- substitutional H on one Si site 1.5 Å below the Si-terminated IrSi(011) surface, b < a < c, H sits off-centre in its vacancy, formation of the vacancy included: rev-vdW-DF2 (remark: this method missed its lab check on pure metals) E_subst(H_Si) relative to ½ H₂(g) and Si(s) 2.62 eV
- one indium atom incorporated substitutionally on the tantalum sublattice 3.7 Å beneath the epsilon-TaN(101̄1) surface terminated by nitrogen: r²SCAN+rVV10 on rescaled rev-vdW-DF2 geometries (remark: the same calculation in rev-vdW-DF2 missed its lab check on pure metals; metastable, as a structure with a displaced host atom lies lower) substitution energy E_sub with InH₃ gas minus 3/2 H₂ as the In reservoir and solid Ta as the Ta reservoir 3.08 eV
- substitutional Zn on one Al site 5.7 Å below the Al-terminated NiAl(100) surface: rev-vdW-DF2 (remark: this method missed its lab check on pure metals; the clean slab may be magnetic) energy to replace one aluminum atom with zinc using the elemental solids as reservoirs 0.77 eV
- Bi on Ru's site in amorphous Ru80P20, mean over sites: RPBE on r²SCAN geometries (remark: not checked against measurements; a learned potential made the glass) ΔE_sub, reference: bulk Bi, bulk Ru 1.55 eV
- Sc substituting for one Ru atom at a depth of 2.1 Å in Al/Ru-terminated RuAl(110): r²SCAN+rVV10 on rescaled rev-vdW-DF2 geometries (remark: the same calculation in rev-vdW-DF2 missed its lab check on pure metals; the slab may have a lower magnetic state) energy to replace one ruthenium atom with scandium using the elemental solids as reservoirs -0.49 eV, seg. energy (ref. like site at depth 4.2 Å, negative favors this site) -0.87 eV
- Hf_Ru in a-Ru₇₀Ta₃₀, avg. over sites: RPBE on r²SCAN geometries (remark: not checked against measurements; a learned potential made the glass) ΔE_sub, reference: bulk Hf, bulk Ru -0.04 eV
- tetragonal MoSi₂(110) surface (Mo/Si-terminated) containing one Mg-on-Si point defect at a depth of 4.5 Å: r²SCAN+rVV10 on rescaled rev-vdW-DF2 geometries (remark: the same calculation in rev-vdW-DF2 missed its lab check on pure metals) energy to replace one silicon atom with magnesium using the elemental solids as reservoirs 1.55 eV
- Si-terminated C49-TiSi₂(021) surface with one Si atom 5.4 Å below it replaced by Sc, axis setting a < c < b: rev-vdW-DF2 (remark: this method missed its lab check on pure metals; the real surface would probably be partly covered by its own adatoms) energy to replace one silicon atom with scandium using the elemental solids as reservoirs 1.03 eV
- single Ir dopant replacing a host atom 4.6 Å under the Mo(100) surface: r²SCAN+rVV10 on rescaled rev-vdW-DF2 geometries (remark: the same calculation in rev-vdW-DF2 missed its lab check on pure metals) energy to replace one molybdenum atom with iridium using the elemental solids as reservoirs 0.04 eV
- Na on Zr's site in amorphous ZrB2, mean over sites: RPBE on r²SCAN geometries (remark: not checked against measurements; a learned potential made the glass) ΔE_sub, reference: bulk Na, bulk Zr 2.98 eV
- Zr_Pt defect 4.0 Å beneath the Si-terminated (011) surface of PtSi, lattice parameters b < a < c: rev-vdW-DF2 (remark: this method missed its lab check on pure metals) energy to replace one platinum atom with zirconium using the elemental solids as reservoirs 0.54 eV
- Zn in place of one Ti atom 4.5 Å below the Ti(0001) surface: RPBE on rescaled rev-vdW-DF2 geometries (remark: the same calculation in rev-vdW-DF2 missed its lab check on pure metals; magnetic, but relaxed without spin) energy to replace one titanium atom with zinc using the elemental solids as reservoirs -0.32 eV
- Zn_Ru in a-Ru₇₂B₂₈, avg. over sites: PBEsol on r²SCAN geometries (remark: not checked against measurements; a learned potential made the glass) ΔE_sub, reference: bulk Zn, bulk Ru 0.01 eV
- Zr in place of one Si atom 0.4 Å below the Sc-terminated ScSi(010) surface, axes c < a < b: RPBE on rescaled rev-vdW-DF2 geometries (remark: the same calculation in rev-vdW-DF2 missed its lab check on pure metals; not fully relaxed) energy to replace one silicon atom with zirconium using the elemental solids as reservoirs 2.90 eV
- single Sc dopant replacing a host atom 4.5 Å under the Pd(111) surface: rev-vdW-DF2 (remark: this method missed its lab check on pure metals) energy to replace one palladium atom with scandium using the elemental solids as reservoirs -3.81 eV
- In_Mo in a-MoN, avg. over sites: PBEsol on r²SCAN geometries (remark: not checked against measurements; a learned potential made the glass) ΔE_sub, reference: bulk In, bulk Mo 2.50 eV